1. GaIrGe (F-43m): LDA elastic constant C44 20.70 GPa, Hill-averaged Poisson ratio 0.444, isotropic aggregate VP 4.064 km/s, isotropic aggregate VS 1.288 km/s, elastic Debye temperature θD 170.6 K
2. In2AgSbTe2 (I-4m2): rVV10 elastic constant C44 17.68 GPa, Hill-averaged Poisson ratio 0.345, isotropic aggregate VP 3.165 km/s, isotropic aggregate VS 1.540 km/s, elastic Debye temperature θD 156.2 K
3. Ag3SbO4 (R3c): MACE-MPA-0 (machine-learned potential) (remark: doubtful) elastic constant C44 12.67 GPa, Hill-averaged Poisson ratio 0.444, isotropic aggregate VP 3.562 km/s, isotropic aggregate VS 1.133 km/s, elastic Debye temperature θD 152.4 K
4. Al3Ga3B2As8 (R3m): PET-MAD-S 1.6 (machine-learned potential) elastic constant C44 44.86 GPa, Hill-averaged Poisson ratio 0.235, empirical-model Hv 7.470 GPa, isotropic aggregate VP 5.564 km/s, isotropic aggregate VS 3.276 km/s, elastic Debye temperature θD 394.9 K
5. SnTiZr (P4/nmm): PET-MAD-S 1.6 (machine-learned potential) elastic constant C44 67.73 GPa, Hill-averaged Poisson ratio 0.273
6. Ga3NiSr (I4mm): SevenNet-l3i5 (machine-learned potential) elastic constant C44 23.55 GPa, Hill-averaged Poisson ratio 0.340, isotropic aggregate VP 3.856 km/s, isotropic aggregate VS 1.900 km/s, elastic Debye temperature θD 234.6 K
7. B2 YMg: PBEsol elastic constant C44 40.06 GPa, Hill-averaged Poisson ratio 0.292; vs experiment: C44 = 39 GPa
8. Pt4Ru (I4/m): MACE-MPA-0 (machine-learned potential) elastic constant C44 125.8 GPa, Hill-averaged Poisson ratio 0.342, isotropic aggregate VP 4.593 km/s, isotropic aggregate VS 2.251 km/s, elastic Debye temperature θD 303.7 K
9. LiZrPtGa (F-43m): PBEsol elastic constant C44 103.3 GPa, Hill-averaged Poisson ratio 0.290, isotropic aggregate VP 4.914 km/s, isotropic aggregate VS 2.674 km/s, elastic Debye temperature θD 356.8 K
10. Zn2PtTa (P4mm): PET-OMat-S (machine-learned potential) elastic constant C44 91.51 GPa, Hill-averaged Poisson ratio 0.298, isotropic aggregate VP 4.086 km/s, isotropic aggregate VS 2.193 km/s, elastic Debye temperature θD 292.8 K
11. RuNbTa2 (Fm-3m): r²SCAN elastic constant C44 75.84 GPa, Hill-averaged Poisson ratio 0.325, isotropic aggregate VP 5.071 km/s, isotropic aggregate VS 2.585 km/s, elastic Debye temperature θD 337.9 K
12. Sn2TiBa3O9 (P-3m1): rigid-ion Morse (force field) elastic constant C44 81.48 GPa, Hill-averaged Poisson ratio 0.260, isotropic aggregate VP 6.354 km/s, isotropic aggregate VS 3.617 km/s, elastic Debye temperature θD 501.4 K
13. Fe2SrO6 (P-31m): PBEsol (remark: not the ground state) elastic constant C44 43.30 GPa, highest phonon frequency at q = 0 for the cell used in the calculation 679.4 cm-1, highest spin moment of any atom 2.179 Bohr magnetons, Hill-averaged Poisson ratio 0.316, isotropic aggregate VP 6.295 km/s, isotropic aggregate VS 3.264 km/s
14. HgNaFrS2 (I-4m2): PET-MAD-S 1.6+D3(BJ) (machine-learned potential) elastic constant C44 14.06 GPa, Hill-averaged Poisson ratio 0.252, isotropic aggregate VP 2.841 km/s, isotropic aggregate VS 1.635 km/s, elastic Debye temperature θD 176.5 K
15. BiInCd2O6 (R3): PBEsol elastic constant C44 52.22 GPa, Hill-averaged Poisson ratio 0.331, isotropic aggregate VP 5.119 km/s, isotropic aggregate VS 2.576 km/s, elastic Debye temperature θD 363.2 K
16. RhAuZr (I4mm): r²SCAN elastic constant C44 61.14 GPa, intraband plasma frequency ωp (isotropic average) 3.237 eV, Drude ħω_p (ab-plane component) 3.457 eV, ħω_p,c 2.746 eV, (ρλ)_avg over directions 15.72 10⁻¹⁶ Ω m², ρλ perpendicular to the c-axis 13.70 10⁻¹⁶ Ω m²
17. Sn4GaZnRu6 (P6/mmm): MACE-MPA-0 (machine-learned potential) elastic constant C44 46.27 GPa, Hill-averaged Poisson ratio 0.402, isotropic aggregate VP 4.364 km/s, isotropic aggregate VS 1.769 km/s, elastic Debye temperature θD 224.0 K
18. GaNi2La (R-3m): MACE-MPA-0 (machine-learned potential) elastic constant C44 24.66 GPa, Hill-averaged Poisson ratio 0.321, isotropic aggregate VP 4.210 km/s, isotropic aggregate VS 2.162 km/s, elastic Debye temperature θD 272.4 K
19. Cu4MgS3Te2 (R3m): MACE-MPA-0 (machine-learned potential) elastic constant C44 7.62 GPa, Hill-averaged Poisson ratio 0.402, isotropic aggregate VP 3.870 km/s, isotropic aggregate VS 1.565 km/s, elastic Debye temperature θD 188.7 K
20. Al2CdTe4 (P-42m): PET-MAD-S 1.6 (machine-learned potential) elastic constant C44 19.91 GPa, Hill-averaged Poisson ratio 0.284, isotropic aggregate VP 3.350 km/s, isotropic aggregate VS 1.839 km/s, elastic Debye temperature θD 190.6 K
21. Rh2NiSb (I4/mmm): SevenNet-l3i5 (machine-learned potential) elastic constant C44 61.06 GPa, Hill-averaged Poisson ratio 0.392, isotropic aggregate VP 4.878 km/s, isotropic aggregate VS 2.056 km/s, elastic Debye temperature θD 281.3 K
22. ZnAg2Ti (I4/mmm): PET-OMAD-S (machine-learned potential) elastic constant C44 72.85 GPa, Hill-averaged Poisson ratio 0.375
23. Ga2Zr4CN (P-3m1): PET-MAD-S 1.6 (machine-learned potential) elastic constant C44 101.8 GPa, Hill-averaged Poisson ratio 0.203, isotropic aggregate VP 6.221 km/s, isotropic aggregate VS 3.796 km/s, elastic Debye temperature θD 489.6 K
24. Ge4TeSe3 (R3m): PET-OMAD-S (machine-learned potential) elastic constant C44 34.27 GPa, highest phonon frequency at q = 0 for the cell used in the calculation 156.8 cm-1, mixing energy relative to GeTe and GeSe in the R3m structure 20.14 meV per atom, Hill-averaged Poisson ratio 0.250, isotropic aggregate VP 3.412 km/s, isotropic aggregate VS 1.970 km/s
25. ReV7 (I4/mmm): PET-OMat-S (machine-learned potential) elastic constant C44 16.11 GPa, Hill-averaged Poisson ratio 0.426, isotropic aggregate VP 5.299 km/s, isotropic aggregate VS 1.907 km/s, elastic Debye temperature θD 270.5 K
26. NbGaSr2O6 (I4/m): PBEsol (remark: doubtful: the cell is unstable against strain in DFT) elastic constant C44 35.54 GPa, Hill-averaged Poisson ratio 0.341, isotropic aggregate VP 6.531 km/s, isotropic aggregate VS 3.205 km/s, elastic Debye temperature θD 465.8 K
27. Bi2CuBa2Li (P-6m2): PET-MAD-S 1.6+D3(BJ) (machine-learned potential) elastic constant C44 23.60 GPa, Hill-averaged Poisson ratio 0.232, isotropic aggregate VP 3.044 km/s, isotropic aggregate VS 1.799 km/s, elastic Debye temperature θD 188.4 K
28. NiRh2W (I4/mmm): PET-OMat-S (machine-learned potential) elastic constant C44 156.2 GPa, Hill-averaged Poisson ratio 0.300, isotropic aggregate VP 5.659 km/s, isotropic aggregate VS 3.025 km/s, elastic Debye temperature θD 420.7 K
29. Sn2Pb5S5Se2 (R3m): MACE-MPA-0 (machine-learned potential) elastic constant C44 31.49 GPa, Hill-averaged Poisson ratio 0.300, isotropic aggregate VP 3.312 km/s, isotropic aggregate VS 1.769 km/s, elastic Debye temperature θD 195.2 K
30. IrLiS2 (P-3m1): PET-OMAD-S (machine-learned potential) elastic constant C44 19.14 GPa, Hill-averaged Poisson ratio 0.292, isotropic aggregate VP 4.131 km/s, isotropic aggregate VS 2.237 km/s, elastic Debye temperature θD 297.7 K
31. BiBa2Li2As (P-6m2): PET-OMat-S+D3(BJ) (machine-learned potential) elastic constant C44 28.84 GPa, Hill-averaged Poisson ratio 0.200, isotropic aggregate VP 3.483 km/s, isotropic aggregate VS 2.132 km/s, elastic Debye temperature θD 227.3 K
32. SnAlBaH (P3m1): PET-OMat-S+D3(BJ) (machine-learned potential) elastic constant C44 38.19 GPa, Hill-averaged Poisson ratio 0.181, isotropic aggregate VP 4.164 km/s, isotropic aggregate VS 2.599 km/s, elastic Debye temperature θD 296.9 K